Computed values

According to DFT (r2SCAN), a Zn atom (bonded to 4 O; 3.50 Å from the defect) at an O vacancy holding two H (charge +2; as one H on metal and a hydroxyl; the missing O was bonded to 1 In and 3 Zn; nearest metals Zn at 1.9 Å, Zn at 2.0 Å, Zn at 2.4 Å, In at 2.6 Å and Ga at 3.1 Å) in a-In–Ga–Zn–O with cation ratio In:Ga:Zn = 1:1:4 (remark: not checked against measurements; a learned potential made the glass; without the cell's charged background, about 0.2 eV higher per unit of positive charge; with the core hole its sign may differ) has a Zn 1s BE shift (initial state only) vs. mean Zn BE of the defect-free film of 0.25 eV and a Zn 1s binding energy shift in the initial-state approximation, relative to the same atom without the defect of 0.09 eV. At the DFT (r2SCAN) level, a Zn atom (bonded to 5 O; 2.73 Å from the defect) at interstitial H (charge +1; as a hydroxyl; nearest metals Ga at 2.3 Å, Ga at 2.7 Å, Zn at 2.7 Å, In at 2.8 Å and Zn at 3.0 Å) in amorphous InGaZnO4 (cooled at 270 K/ps) (remark: not checked against measurements; a learned potential made the glass; without the cell's charged background, about 0.2 eV higher per unit of positive charge; with the core hole its sign may differ) shows a Zn 1s BE shift (initial state only) vs. mean Zn BE of the defect-free film of -0.08 eV and a Zn 1s binding energy shift in the initial-state approximation, relative to the same atom without the defect of 0.30 eV. At the DFT (r2SCAN) level, a Zn atom (bonded to 3 O and 1 H; to 4 O without the defect; 1.80 Å from the defect) at interstitial H (charge -1; as H on metal; nearest metals Zn at 1.6 Å, Zn at 1.8 Å, Zn at 1.8 Å, Zn at 2.5 Å and Zn at 3.3 Å) in a-InZnO (In:Zn = 1:3) (remark: not checked against measurements; a learned potential made the glass; usually not the lowest form at this charge; without the cell's charged background, about 0.2 eV higher per unit of positive charge; with the core hole its sign may differ) shows a Zn 1s BE shift (initial state only) vs. mean Zn BE of the defect-free film of 0.55 eV and a Zn 1s binding energy shift in the initial-state approximation, relative to the same atom without the defect of 0.21 eV. According to DFT (r2SCAN), a Zn atom (bonded to 4 O; 3.16 Å from the defect) at an O vacancy (charge +2; the missing O was bonded to 2 In and 2 Zn; nearest metals Zn at 1.7 Å, In at 2.6 Å, Ga at 3.0 Å, Zn at 3.1 Å and Zn at 3.2 Å) in a-In–Ga–Zn–O with cation ratio In:Ga:Zn = 1:1:2 (remark: not checked against measurements; a learned potential made the glass; includes a lasting rearrangement of the glass; without the cell's charged background, about 0.2 eV higher per unit of positive charge; with the core hole its sign may differ) has a Zn 1s BE shift (initial state only) vs. mean Zn BE of the defect-free film of 0.40 eV and a Zn 1s binding energy shift in the initial-state approximation, relative to the same atom without the defect of 0.35 eV. At the DFT (r2SCAN) level, a Zn atom (bonded to 5 O; 2.73 Å from the defect) at interstitial H (charge -1; as a hydroxyl; nearest metals Zn at 2.3 Å, Zn at 2.4 Å, Ga at 2.4 Å, Zn at 2.7 Å and Zn at 2.9 Å) in amorphous In-Ga-Zn oxide (In:Ga:Zn = 1:3:6) (remark: not checked against measurements; a learned potential made the glass; metals trap two of the electrons, and in HSE06 such forms are almost never as stable as charge +1; without the cell's charged background, about 0.2 eV higher per unit of positive charge; with the core hole its sign may differ) shows a Zn 1s BE shift (initial state only) vs. mean Zn BE of the defect-free film of 0.23 eV and a Zn 1s binding energy shift in the initial-state approximation, relative to the same atom without the defect of -0.05 eV.